Calculated properties

optB88-vdW//rev-vdW-DF2 gives *Mo(NH)(OH) → *Mo(OH) + *NH on β-Mo₂N(001) (Mo/N-terminated) (remark: this method puts whole depositions too far uphill) a reaction energy (each species adsorbed separately) of 0.74 eV.
rev-vdW-DF2 gives substitutional W on one Si site 0.4 Å below the Si-terminated ZrSi₂(021) surface (axes c < a < b, W relaxes off the site) (remark: this method missed its lab check on pure metals; a host atom moved far off its site) a substitution energy (W taken from solid W, Si returned to solid Si) of 2.11 eV and a segregation energy (from the like site 5.3 Å deep, negative if this site is favored) of -1.14 eV.
r2SCAN predicts that a free-standing 0.69 nm thick (111) film of Al [Fm-3m] (3 atomic layers, with 7.3 N atoms/nm² adsorbed in an ordered layer on the top face) (remark: this method missed its lab check on elements' work functions) has a work function (mean of the top and bottom faces) of 4.37 eV.
PBEsol gives wurtzite Al0.83Sc0.17N with Ga on 50% of the cation sites (stress-free, one quasi-random Ga24Al16Sc8N48 cell, single domain) (remark: not checked against measurements) an elastic constant C11 of 311 GPa, an elastic constant C12 of 136 GPa, an elastic constant C13 of 115 GPa, an elastic constant C33 of 291 GPa and an elastic constant C44 of 86 GPa.
r2SCAN predicts that polar Pca2₁ ZrO₂ containing Yb on 18.8% of cation sites together with compensating O-site vacancies on 4.69% of O sites (zero stress, one Zr₂₆Yb₆O₆₁ special quasirandom structure (SQS)) (remark: not checked against measurements; the polar phase is strongly distorted) has a mean optical permittivity of 4.78.
PBEsol on r2SCAN+rVV10 geometries predicts that the Ruddlesden-Popper phase Ba₂TiO₄ ((001) film at +2% biaxial strain, space group Cmcm, the ideal Ruddlesden-Popper cell's axes a ≤ b) (remark: not checked against measurements) has a mean Born effective charge of Ba along a of 2.66 e, a mean Born effective charge of Ba along b of 2.66 e, a mean Born effective charge of Ba along c of 2.93 e, a mean Born effective charge of Ti along a of 5.65 e, a mean Born effective charge of Ti along b of 5.65 e and a mean Born effective charge of Ti along c of 4.97 e.
rev-vdW-DF2//r2SCAN+rVV10 predicts that the etch step (*N)2(*NH)SiF + CHF3(g) → (*N)2SiF2 + *NH(CHF2) (CHF3 breaking the Si-N back bond (to *NH)) on β-phase Si₃N₄(0001) with mixed surface termination, 6.0 NH₂ plus 6.0 NH per nm² (1.50 nm² supercell) (remark: not checked against measurements) has an adsorption energy before reaction (negative if bound) of -0.29 eV and a reaction energy (from the separated reactants to the product) of 2.74 eV.
B2GP-PLYP-D3(BJ)//ωB97X-D3(BJ) gives the gas-phase dissociative ionization e⁻ + MoEtCl4 → MoEtCl3⁺ (rearranged) + Cl + 2 e⁻ (remark: not checked against measurements) a thermochemical threshold energy at 0 K of 10.27 eV.